Calculated properties

Compound	Space group	Case	Functional	Remark	Result
Sn₃Nb₄	I4/mmm	-	PBEsol	-	average DOS within approximately ±0.2 eV of the Fermi level 0.643 states/eV per atom; GH 75.63 GPa; modulus of elasticity (Hill average) 194.0 GPa; C11 225.5 GPa; C12 115.8 GPa; C13 106.0 GPa
AlIn₅N₅As	P1	substitutional Ga on the In site (Ga_In) (site 3 of 5), substituted fraction x = 1/10	LDA	-	average DOS within approximately ±0.4 eV of the Fermi level 0.072 states/eV per atom
cubic perovskite BaNbO3	Pm-3m	Ti substituting for Nb, 12.5% Ti	r2SCAN	-	average DOS within approximately ±0.4 eV of the Fermi level 0.271 states/eV per atom
PtCuSb	F4̄3m	-	PBEsol	-	K0 136 GPa
Zn₂HgS₃	Fdd2	(0 1 0) surface plane, d_slab = 17.6 Å	PBEsol	-	electron affinity (EA) 4.55 eV
Ru₃Mn	Pmmn	-	PBEsol	-	formation energy per atom -0.01 eV atom⁻¹
melilite-type CoCa₂Si₂O₇	-	substitutional Al on the Co site (Al_Co), substituted fraction x = 1/4	LDA+U	-	total magnetic moment per cell 8.027 Bohr magnetons; largest local magnetic moment (spin contribution) 2.579 Bohr magnetons
MgHf3ZrN5	Cm	-	r2SCAN	-	average DOS within approximately ±0.4 eV of the Fermi level 0.202 states/eV per atom; energy relative to the composition-weighted average of MgHf₄N₅ and MgZr₄N₅ in their I4/m forms -1.368 meV/atom
Al₃PdZr₂	P6₃/mmc	substitutional Li on the Pd site (Li_Pd), substituted fraction x = 1/6	PBEsol	-	average DOS within approximately ±0.4 eV of the Fermi level 0.828 states/eV per atom
Zr4WGe3	I4/mcm	-	r2SCAN	-	ρ_calc 8.626 g/cm³; mean nearest-neighbour (NN) spacing 2.732 Å; unit-cell edge length a 10.54 Å; c lattice constant 5.313 Å; average bond length from W to its 6 closest atoms 2.666 Å
GaNiPtRh	F4̄3m	(1 1 0) surface plane, d_slab = 4.2 Å	HSE06	doubtful	electron work function 4.75 eV
wadsleyite (Mg₂SiO₄)	-	substitutional Nb on the Si site (Nb_Si), substituted fraction x = 1/4	PBEsol+SOC	-	total magnetic moment per cell 0.996 Bohr magnetons; largest local magnetic moment (spin contribution) 0.668 Bohr magnetons; magnitude of the largest atomic orbital magnetic moment 0.056 Bohr magnetons